Computed values

At the r2SCAN+rVV10 level, the reaction Hf-O + H2 → Hf-H + H-O of one molecule with one Hf-O bond in amorphous La2Hf2O7 (at one 2.15 Å bond picked for a low transition state and for a low product, with the attacked Hf bonded to 6 O, and the leaving O to 2 Hf and 2 La at angles of 90°, 123° and 126° to the bond, with the molecule beside it, before it reacts) (remark: a learned potential made the glass; other bonds change too) shows a distance between the attacked Hf and the leaving O of 3.87 angstrom, a Hf–H attack distance (target atom to the attacking atom of the molecule) of 2.42 angstrom, an attacking hydrogen–transferred hydrogen separation of 0.77 angstrom and a distance between the leaving O and the transferred H of 2.20 angstrom.
At the r2SCAN+rVV10 level, initially bare α-MoO3(010), after replacing 0.8 O per nm² by 2 Cl each (1.29 nm² cell) (remark: a rebuilt layer, which a real surface needn't reach; from a provisional projection; the slab may be too thin) shows a mean Cl-Mo ICOHP for added Cl bonded to 1 Mo of -4.96 eV and a ⟨ICOBI⟩(Cl–Mo), added Cl, CN_Mo = 1 of 0.91.
At the ωB97M-V//ωB97X-D3(BJ) level, the gas-phase dissociation Mo(CO)5(thf)⁺ → Mo(CO)5 + THF⁺ (thf: tetrahydrofuran) (remark: not checked against measurements; far from the other functionals) shows a fragmentation energy at 0 K of 3.43 eV.
At the LC-ωPBE level, the arsenic dangling bond backed by one indium and two gallium atoms in the vicinity of the Al2O3/In0.5Ga0.5As(110) interface (1.0 Å into the In0.5Ga0.5As from interface 1, the upper (110) face of In0.5Ga0.5As against Al2O3, total charge 0, reaction: among the atoms of As• + HCl, a step that breaks As-Ga, Al-O, Al-O, Al-O, Al-Cl and O-H and forms As-Cl, Ga-O, Al-O, Al-H, O-Al, Al-O and Al-H) (remark: one path at one site in one model; a more direct path may be much lower; may include a change elsewhere in the stack; not checked against measurements) shows an apparent activation energy relative to the separated neutral dangling bond and gas-phase HCl of 2.27 eV.
At the RPBE//rev-vdW-DF2 level, SiHN(CH3)2* → N(CH3)2* + SiH* on the Mo/Si-terminated tetragonal MoSi2(110) surface shows an Ea from the adsorbed reactant of 0.67 eV.
According to RPBE//rev-vdW-DF2, the reaction Co(acac)2* → Co(acac)* + acac* on Si-terminated CoSi2(111) precovered with 2.7 acac per nm² (1.49 nm² cell, acac: acetylacetonate) (remark: an adsorbed state may be short-lived; the barrier may be far too high, as the path may not begin at the reactant's lowest pose; the layer rearranges into a higher form than its reference, and a lower one may exist; the search may have missed a lower arrangement of the layer; the reactant is unbound in this method, so this means little) has an Ea from the adsorbed reactant of 4.00 eV.
According to r2SCAN ΔSCF, Hf on Al's site next to Zr on Al's site in α-Al2O3 (R-3c) (charge -2, atom: Zr with 6 O at 2.13 to 2.26 Å, 1 Hf at 2.52 Å and 1 Al at 2.70 Å, part of the defect) (remark: such values missed their lab check, which had only other elements) has a Zr 3d core-level binding energy shift relative to substitutional Zr on the Al site in charge state +1 of -6.51 eV, an initial-state Zr 3d binding-energy shift with respect to the Zr_Al defect with charge +1 of -5.62 eV and a final-state relaxation contribution to the Zr 3d BE shift (reference: Zr on the Al sublattice at charge +1) of -0.89 eV.
At the DFT (r2SCAN) level, an O atom (bonded to 2 Ga and 2 Zn; 3.38 Å from the defect) at interstitial H (charge +1; as a hydroxyl; nearest metals Ga at 2.4 Å, Ga at 2.8 Å, Ga at 2.8 Å, Zn at 2.8 Å and Ga at 2.9 Å) in amorphous mixed oxide of indium, gallium and zinc in the atomic proportions 1:2:1 (remark: not checked against measurements; a learned potential made the glass; includes a lasting rearrangement of the glass; without the cell's charged background, about 0.2 eV higher per unit of positive charge; with the core hole its sign may differ) shows a ΔEB(O 1s, initial state) with respect to the pristine-film O average of 0.15 eV and a change in the atom's initial-state O 1s binding energy on introducing the defect of 0.34 eV.
At the r2SCAN+rVV10 level, a C atom (in a molecule with no bond to the surface; bonded to 2 H, C and S; one of 2 alike) of intact adsorbed Et2S on (101) surface of α-cristobalite SiO2 with a single-silanol density of 4.9 nm⁻² (surface concentration Γ = 0.61 nm⁻²) shows a d(C–H) of 1.09 angstrom, a C–C bond length of 1.52 angstrom, a d(C–S) of 1.82 angstrom and a vertical position with respect to the top non-H surface atom prior to adsorption of 1.6 angstrom.
At the rev-vdW-DF2 level, the band of the wag of SiH2 bonded to C and Ge (mixed with the rock of CH3 bonded to Si; Si-C stretch of CH3 bonded to Si; one mode per cell) at the reacting site after the step SiH3CH3(g) → SiH2CH3* + H* (at two bonded surface atoms (bare Ge and bare Ge)) on Si(110) with adsorbed H covering the rest of the surface (slab model with a cell area of 1.3 nm²) (remark: the product may have lower forms) shows a harmonic frequency of 653 cm⁻¹.
At the hybrid DFT (HSE06) level, the O_N-Hf_Al associate in wurtzite AlN (P6_3mc) (charge +1, spin 1/2, about C1 symmetry, nucleus: Hf with 3 N at 1.99 to 2.10 Å and 1 O at 2.13 Å, part of the defect and with the most spin) shows a ∫(ρ↑ − ρ↓) dV over the atom's Voronoi cell of 0.347 electrons, a Ns↑ − Ns↓ in the atom's PAW sphere of 0.006 electrons, a p-orbital spin population in the atom's PAW sphere of 0.015 electrons and a Nd↑ − Nd↓ in the atom's PAW sphere of 0.203 electrons.
According to DFT (PBEsol), monolayer NbOFCl in the NbOI2 structure with alternating Cl and F bridges and metal–metal dimers across the Cl bridges (fixed-lattice uniform reversal) (remark: not checked against measurements) has a polarization switching barrier of 9.94 meV per 8-atom cell.
According to r2SCAN+rVV10//rev-vdW-DF2, SiH2I2 adsorbed on the Si-terminated Mo3Si(110) surface pre-covered by 8.9 Cl nm⁻² (periodic surface cell of 1.35 square nanometres) (remark: the same calculation in rev-vdW-DF2 missed its lab check on clean surfaces; it may split as it lands; an adsorbed state may be short-lived; it binds differently on the clean surface) has a change in E_ads with respect to the pristine surface (positive = less strongly bound) of 1.55 eV.
According to ωB97X-D3(BJ), the gas-phase ligand exchange HfH2(CH3O)2 + AlH3 → HfH3(CH3O) + AlH2(CH3O) has a bond length r(Hf–O) (reactant 1, reacting bond) of 1.91 angstrom, a Mayer bond order in reactant 1 of the Hf–O bond involved in the reaction of 1.07, a first reactant's Hirshfeld charge on hafnium of 0.74 e, a separation between the Al and H atoms of the second reactant's reacting bond of 1.59 angstrom, a Mayer bond order of the reacting Al-H bond in the second reactant of 0.95 and a Hirshfeld atomic charge q(Al) in the second reactant of 0.49 e.
According to harmonic transition-state theory on r2SCAN+rVV10//rev-vdW-DF2, AlH3Cl* + ZrCl3* → ZrHCl3* + AlH2Cl* on the Al-terminated D023 ZrAl3(110) surface (remark: the same calculation in rev-vdW-DF2 missed its lab check on barriers) has a log₁₀(k1/s⁻¹), forward step, per site with θ = 1 for each adsorbed reactant, T = 200 °C of 12.9, a log₁₀(k1/s⁻¹), forward step, per site with θ = 1 for each adsorbed reactant, T = 300 °C of 13.0, a log₁₀(k1/s⁻¹), forward step, per site with θ = 1 for each adsorbed reactant, T = 400 °C of 13.0 and a log10 of the reverse rate constant in s⁻¹ at 300 °C, per site at unit coverages of 5.0.
At the DFT (r2SCAN) level, an O atom (bonded to 3 Ga; 3.77 Å from the defect) at interstitial H (charge +1; as a hydroxyl; nearest metals Ga at 2.3 Å, Zn at 2.3 Å, Ga at 2.6 Å, Ga at 2.7 Å and Ga at 2.8 Å) in amorphous Ga-Zn oxide (Ga:Zn = 5:1) (remark: not checked against measurements; a learned potential made the glass; includes a lasting rearrangement of the glass; without the cell's charged background, about 0.2 eV higher per unit of positive charge; with the core hole its sign may differ) shows a ΔEB(O 1s, initial state) with respect to the pristine-film O average of 0.33 eV and a change in the atom's initial-state O 1s binding energy on introducing the defect of 0.01 eV.